With DFT (r2SCAN), we obtain for Ga3ZnTi2 (Cmmm) (-0.5% uniaxial deformation along [100]) a density of states N(E) averaged over approximately EF ± 0.2 eV of 0.401 states/eV per atom, an elastic strain energy of 0.217 meV/atom and a uniaxial stress (tension positive) of -0.902 GPa. With DFT-LDA, we obtain for ScMgSi6 (P4/mmm) a density of states N(E) averaged over approximately EF ± 0.2 eV of 0.359 states/eV per atom.